Compound  Space group  Method  N(E) within ~0.2 eV of EF [states/eV per atom]  Fermi velocity averaged over the Fermi surface [10⁵ m/s]  Direction-averaged Drude plasma frequency [eV]  Orientationally averaged ρλ figure of merit [10⁻¹⁶ Ω m²]
intermetallic Au3In  Pm-3m, No. 221  r2SCAN  0.290  13.07  8.512  8.952